DFT results

At the r²SCAN+rVV10 level, C6H16CaN14O10 in No. 2 shows a m_e* (DOS) of 16 m₀, a 300 K effective density of conduction-band states N_C of 1.7e+21 cm⁻³, an energy separation between the two lowest conduction bands of 1.99 eV, a valence-band hole effective mass of 2.8 m₀, a density of states effective mass of holes of 3.7 m₀ and a valence band effective density of states N_v at 300 K of 1.8e+20 cm⁻³.
According to r2SCAN meta-GGA, the lithium yttrium plutonium selenide Li3Y2PuSe6 in No. 12 has a m_e* (DOS) of 13 m₀, a 300 K effective density of conduction-band states N_C of 1.1e+21 cm⁻³, an energy separation to the next conduction band of the same spin of 0.01 eV, a density of states effective mass of holes of 20 m₀, a valence band effective density of states N_v at 300 K of 2.2e+21 cm⁻³ and an E(VB) − E(VB−1) in the spin channel of the valence-band maximum of 0.11 eV.
At the r²SCAN+rVV10 level, the potassium cerium bromide K3CeBr7 in No. 8 shows a m_e* (DOS) of 31 m₀, a 300 K effective density of conduction-band states N_C of 4.2e+21 cm⁻³, an energy separation between the two lowest conduction bands of 0.04 eV, a valence-band hole effective mass of 2.2 m₀, a density of states effective mass of holes of 4.6 m₀ and a valence band effective density of states N_v at 300 K of 2.5e+20 cm⁻³.
At the r²SCAN+rVV10 level, RbSmGeSe4 in P212121 shows a m_e* (DOS) of 2.9 m₀, a 300 K effective density of conduction-band states N_C of 1.3e+20 cm⁻³, an energy separation between the two lowest conduction bands of 0.00 eV, a valence-band hole effective mass of 0.70 m₀, a density of states effective mass of holes of 1.5 m₀ and a valence band effective density of states N_v at 300 K of 4.8e+19 cm⁻³.
According to r2SCAN meta-GGA, the rubidium lithium cobalt hydride Rb2LiCoH6 in No. 164 has a m_e* (DOS) of 3.3 m₀, a 300 K effective density of conduction-band states N_C of 1.5e+20 cm⁻³, an energy separation between the two lowest conduction bands of 0.26 eV, a density of states effective mass of holes of 48 m₀, a valence band effective density of states N_v at 300 K of 8.3e+21 cm⁻³ and a VB1–VB2 splitting of 0.00 eV.
According to r²SCAN+rVV10, C10H11NO4 in No. 2 has a m_e* (DOS) of 3.6 m₀, a 300 K effective density of conduction-band states N_C of 1.7e+20 cm⁻³, an energy separation between the two lowest conduction bands of 0.35 eV, a valence-band hole effective mass of 4.9 m₀, a density of states effective mass of holes of 5.4 m₀ and a valence band effective density of states N_v at 300 K of 3.2e+20 cm⁻³.
At the r²SCAN+rVV10 level, Na4ScPu3Se8 in R-3m shows a m_e* (DOS) of 17 m₀, a 300 K effective density of conduction-band states N_C of 1.8e+21 cm⁻³, an energy separation to the next conduction band of the same spin of 0.00 eV, a spin splitting between the conduction band edges of 0.59 eV, a density of states effective mass of holes of 18 m₀ and a valence band effective density of states N_v at 300 K of 1.9e+21 cm⁻³.
At the r²SCAN+rVV10 level, C16H28Mg3N2O24 in No. 2 shows a m_e* (DOS) of 9.9 m₀, a 300 K effective density of conduction-band states N_C of 7.8e+20 cm⁻³, an energy separation between the two lowest conduction bands of 0.08 eV, a valence-band hole effective mass of 23 m₀, a density of states effective mass of holes of 13 m₀ and a valence band effective density of states N_v at 300 K of 1.1e+21 cm⁻³.
At the r²SCAN+rVV10 level, SrPb2US6 in R3 shows a m_e* (DOS) of 32 m₀, a 300 K effective density of conduction-band states N_C of 4.5e+21 cm⁻³, an energy separation between the two lowest conduction bands of 0.26 eV, a valence-band hole effective mass of 3.4 m₀, a density of states effective mass of holes of 5.8 m₀ and a valence band effective density of states N_v at 300 K of 3.5e+20 cm⁻³.
According to r2SCAN meta-GGA, KLa2GaO5 in I4/mcm has a m_e* (DOS) of 2.6 m₀, a 300 K effective density of conduction-band states N_C of 1.1e+20 cm⁻³, an energy separation between the two lowest conduction bands of 0.26 eV, a valence-band hole effective mass of 2.0 m₀, a density of states effective mass of holes of 2.0 m₀ and a valence band effective density of states N_v at 300 K of 6.9e+19 cm⁻³.
At the r2SCAN meta-GGA level, Cs2BaOsO6 in Fm-3m shows a m_e* (DOS) of 1.9 m₀, a 300 K effective density of conduction-band states N_C of 6.5e+19 cm⁻³, an energy separation between the two lowest conduction bands of 0.61 eV, a valence-band hole effective mass of 5.6 m₀, a density of states effective mass of holes of 18 m₀ and a valence band effective density of states N_v at 300 K of 1.9e+21 cm⁻³.
At the r2SCAN meta-GGA level, the zinc chromium oxide ZnCr2O7 in No. 4 shows a m_e* (DOS) of 7.9 m₀, a 300 K effective density of conduction-band states N_C of 5.6e+20 cm⁻³, an energy separation between the two lowest conduction bands of 0.00 eV, a valence-band hole effective mass of 8.7 m₀, a density of states effective mass of holes of 9.1 m₀ and a valence band effective density of states N_v at 300 K of 6.9e+20 cm⁻³.